DFT results

According to GGA-PBEsol, nitrogen atoms inserted at random interstitial positions in AlRu [Pm-3m] (11.8 per 100 lattice sites) has a typical nearest-neighbour N–N separation of 3.47 angstrom, a typical separation of N from its nearest Al neighbour of 1.84 angstrom, a typical separation of N from its nearest Ru neighbour of 2.08 angstrom, a typical nearest-neighbour Al–Al separation of 2.80 angstrom, a typical separation of Al from its nearest Ru neighbour of 2.54 angstrom and a typical nearest-neighbour Ru–Ru separation of 2.96 angstrom.
According to GGA-PBEsol, nitrogen atoms inserted at random interstitial positions in NiSi2 [Fm-3m] (2.9 per 100 lattice sites) has a typical nearest-neighbour N–N separation of 4.75 angstrom, a typical separation of N from its nearest Ni neighbour of 1.86 angstrom, a typical separation of N from its nearest Si neighbour of 1.70 angstrom, a typical nearest-neighbour Ni–Ni separation of 3.72 angstrom, a typical separation of Ni from its nearest Si neighbour of 2.30 angstrom and a typical nearest-neighbour Si–Si separation of 2.62 angstrom.
At the GGA-PBEsol level, randomly distributed N vacancies in NW2 [I41/amd] (3.1 per 100 lattice sites, or 9% of the N sites) shows a typical nearest-neighbour N–N separation of 2.84 angstrom, a typical separation of N from its nearest W neighbour of 2.10 angstrom and a typical nearest-neighbour W–W separation of 2.72 angstrom.
At the GGA-PBEsol level, nitrogen atoms inserted at random interstitial positions in Al [Fm-3m] (5.8 per 100 lattice sites) shows a typical nearest-neighbour N–N separation of 4.66 angstrom, a typical separation of N from its nearest Al neighbour of 1.86 angstrom and a typical nearest-neighbour Al–Al separation of 2.79 angstrom.
At the GGA-PBEsol level, Ru80N20 (amorphous) (melt-quenched) (remark: a learned potential made the glass) shows a typical distance from each N atom to its closest N neighbor of 2.78 angstrom, a typical N-to-nearest-Ru distance of 1.95 angstrom and a typical distance from each Ru atom to its closest Ru neighbor of 2.54 angstrom.
At the GGA-PBEsol level, nitrogen atoms inserted at random interstitial positions in MoSi2 [I4/mmm] (12.2 per 100 lattice sites) (remark: not fully relaxed) shows a typical nearest-neighbour N–N separation of 2.68 angstrom, a typical separation of N from its nearest Mo neighbour of 2.08 angstrom, a typical separation of N from its nearest Si neighbour of 1.77 angstrom, a typical nearest-neighbour Mo–Mo separation of 3.10 angstrom, a typical separation of Mo from its nearest Si neighbour of 2.50 angstrom and a typical nearest-neighbour Si–Si separation of 2.55 angstrom.
At the GGA-PBEsol level, nitrogen atoms inserted at random interstitial positions in NiSi [Pnma] (3.1 per 100 lattice sites) (remark: a cell changed shape, which a film might not allow) shows a typical nearest-neighbour N–N separation of 4.41 angstrom, a typical separation of N from its nearest Ni neighbour of 1.90 angstrom, a typical separation of N from its nearest Si neighbour of 1.73 angstrom, a typical nearest-neighbour Ni–Ni separation of 2.60 angstrom, a typical separation of Ni from its nearest Si neighbour of 2.27 angstrom and a typical nearest-neighbour Si–Si separation of 2.66 angstrom.
At the GGA-PBEsol level, randomly distributed N vacancies in NTi [Fm-3m] (12.0 per 100 lattice sites, or 24% of the N sites) shows a typical nearest-neighbour N–N separation of 2.95 angstrom, a typical separation of N from its nearest Ti neighbour of 2.03 angstrom and a typical nearest-neighbour Ti–Ti separation of 2.87 angstrom.
At the GGA-PBEsol level, nitrogen atoms inserted at random interstitial positions in CoSi [P213] (3.1 per 100 lattice sites) shows a typical nearest-neighbour N–N separation of 4.42 angstrom, a typical separation of N from its nearest Co neighbour of 1.82 angstrom, a typical separation of N from its nearest Si neighbour of 1.71 angstrom, a typical nearest-neighbour Co–Co separation of 2.68 angstrom, a typical separation of Co from its nearest Si neighbour of 2.29 angstrom and a typical nearest-neighbour Si–Si separation of 2.68 angstrom.
According to GGA-PBEsol, nitrogen atoms inserted at random interstitial positions in Cu [Fm-3m] (2.9 per 100 lattice sites) has a typical nearest-neighbour N–N separation of 4.28 angstrom, a typical separation of N from its nearest Cu neighbour of 1.90 angstrom and a typical nearest-neighbour Cu–Cu separation of 2.48 angstrom.
At the GGA-PBEsol level, nitrogen atoms inserted at random interstitial positions in Ti [P63/mmc] (12.0 per 100 lattice sites) shows a typical nearest-neighbour N–N separation of 3.22 angstrom, a typical separation of N from its nearest Ti neighbour of 2.04 angstrom and a typical nearest-neighbour Ti–Ti separation of 2.83 angstrom.
According to GGA-PBEsol, randomly placed interstitial N atoms in IrAl [Pm-3m] (2.8 per 100 lattice sites, begun on the site that a learned potential chose) (remark: the interstitials may not be on their most stable site; many interstitials left their starting site) has a typical nearest-neighbour N–N separation of 3.85 angstrom, a typical separation of N from its nearest Al neighbour of 1.86 angstrom, a typical separation of N from its nearest Ir neighbour of 1.99 angstrom, a typical nearest-neighbour Al–Al separation of 2.94 angstrom, a typical separation of Al from its nearest Ir neighbour of 2.54 angstrom and a typical nearest-neighbour Ir–Ir separation of 2.96 angstrom.